MFM capacitor at V = 0 (film: Pca21 ZrO2 (001), both electrodes: TiN (111) with Ti termination), 8 cation planes thick, rock-salt TiN strained to fit the film, abrupt single-domain model, polarization counted from cubic fluorite, with 1/2 O added for each outermost cation at its top interface, polarized away from the top interface
functional: PBEsol with a finer k-mesh on r²SCAN+rVV10 geometries
remark: not checked against measurements; includes any change in the interface's reconstruction
uncorrected oxygen incorporation energy at the stoichiometric interface with respect to O2 at 0 K: -5.34 eV per O added

amorphous indium gallium zinc oxide with an atomic ratio of In:Ga:Zn = 1:4:1, O atom (neighbours Ga at 1.87 Å (which has 3 O), Zn at 2.08 Å (4 O), In at 2.17 Å (5 O), Ga at 2.29 Å (5 O); 2.87 Å from the defect) at an O vacancy holding two H (charge 0; as two H on metals; the missing O was bonded to 3 Ga; nearest metals Ga at 2.1 Å, Ga at 2.3 Å, Ga at 2.9 Å, Zn at 3.0 Å and Ga at 3.2 Å)
functional: HSE06 ΔSCF on r²SCAN geometries
remark: not checked against measurements; a learned potential made the glass; includes a lasting rearrangement of the glass
XPS chemical shift ΔE_b of the O 1s level relative to its mean in the defect-free film: -0.10 eV

splitting of chemisorbed AlHCl2 into adsorbed AlHCl and a chlorine adatom on Al-terminated Ni2Al3(10-11)
functional: harmonic transition-state theory on rev-vdW-DF2
remark: this method missed its lab check on barriers
log10(k_1/s⁻¹), forward step, T = 200 °C: 8.0
log10(k_1/s⁻¹), forward step, T = 300 °C: 8.8
log10(k_1/s⁻¹), forward step, T = 400 °C: 9.3
base-10 logarithm of the per-site reverse rate constant in s⁻¹ at 300 °C and unit coverages: 7.6
log10 of the fraction of gas-phase collisions with the surface that lead to reaction at 300 °C: 0.0

gas-phase protolysis Hf(N(CH3)2)3Cp + CH3OH → Hf(N(CH3)2)2(CH3O)Cp + HN(CH3)2
functional: PBE0-D3(BJ)//ωB97X-D3(BJ)
remark: the same calculation in ωB97M-V missed its lab check on activation energies; a lower saddle may exist
activation enthalpy at 298 K relative to the separated reactants on the singlet surface: -21.9 kJ/mol

theta-aluminium oxide, H(i)-H(i) pair, charge +1, spin 1/2, about C1 symmetry, nucleus: O with 4 Al at 1.82 to 2.00 Å, 2.25 Å from the atom with the most spin
functional: PBEsol on HSE06 geometries
remark: this charge is never the stable one
¹⁷O isotropic hyperfine coupling constant: -22.6 MHz
¹⁷O anisotropic HFCC A_aniso (A∥ = A_iso + 2A_aniso): -5.25 MHz
eQV_zz/h at the ¹⁷O nucleus: -0.80 MHz
∫(ρ↑ − ρ↓) dV over the atom's Voronoi cell: 0.031 electrons

ZrCl4 on an initially clean (100) surface of TaC, intact molecule, surface coverage 0.78 nm^-2
functional: r²SCAN+rVV10
slab deformation energy: 0.89 eV
energy cost of distorting the adsorbate from its free geometry to its adsorbed geometry: 2.62 eV
ΔE_int of the deformed adsorbate and slab: -7.79 eV
non-local van der Waals contribution to the adsorption energy: -0.75 eV
adsorption ΔZPE: 0.04 eV
highest harmonic ν̃ of the adsorbate: 316 1/cm

hafnium dioxide in #29, La(Hf)-Ta(Hf) pair, charge -1, spin 1/2, about C1 symmetry, nucleus: O with 1 Ta at 2.13 Å and 3 Hf at 2.14 to 2.23 Å, 2.13 Å from the atom with the most spin
functional: PBEsol on HSE06 geometries
remark: the electron may be partly the host's own
¹⁷O isotropic hyperfine coupling constant: -0.76 MHz
¹⁷O anisotropic HFCC A_aniso (A∥ = A_iso + 2A_aniso): -3.61 MHz
eQV_zz/h at the ¹⁷O nucleus: -1.41 MHz
∫(ρ↑ − ρ↓) dV over the atom's Voronoi cell: 0.035 electrons

alpha-gallium mononitride, B(Ga)-In(Ga) pair, charge +1, C1 symmetry, local vibrational mode: the highest of 9
functional: HSE06 at r²SCAN's lattice
harmonic frequency ω: 994 1/cm

wet-etch step in which F⁻(aq) cleaves the Si-Si bond of SiF3-Si(SiH3)2GeH3 (cluster model of SiGe), with 3 extra explicit water molecules and 1 M etchant, via an associative route other than the lowest route identified
functional: r²SCAN-D4/SMD//B3LYP-D4
remark: this method missed its lab check; rough, as a constrained structure stands in for a saddle
largest free energy barrier at 25 °C measured from the reactants or any preceding minimum: 38.3 kJ/mol

HCl-mediated Si–N bond cleavage in the Si(NH2)2F-NHSiH3 cluster model of SiN_x in water, 3 extra explicit H2O, [preassociated etchant] = 1 M, associative mechanism
functional: ωB97M-V/SMD//B3LYP-D4
remark: this method missed its lab check; probably overstates the barrier, as another protonated group would leave first; another of the molecules may react from a side branch more easily; ωB97M-V's Si-N barriers are far below those from measured etch rates
contribution of the gas-phase electronic energy to Δ‡G at T = 25 °C: 32.4 kJ/mol
continuum solvation correction ΔΔG_solv to the free-energy barrier at 25 °C: 42.4 kJ/mol
contribution of the zero-point energy change to the free energy of activation at 25 °C: -3.4 kJ/mol
thermal enthalpy term ΔH‡_therm of the Gibbs energy of activation at 25 °C: -2.0 kJ/mol
contribution of the entropy of activation to ΔG‡ at 25 °C (−TΔS‡): 3.9 kJ/mol

4H-carborundum, Sc(Si)-F(i) pair, 4H polytype, charge -2, Cs symmetry, local vibrational mode: the 3rd highest of 4, mostly of atoms other than the defect's F, in a phonon gap
functional: r²SCAN
fraction of the mode's kinetic energy on a C atom 2.28 Å from the defect's F atom: 0.02

monoclinic zirconium oxide in #14, C(O)-N(O) pair, charge state +3, 3-fold coordinated O site, C1 symmetry
functional: RPBE at r²SCAN's lattice
C–N bond length at the defect: 1.189 angstrom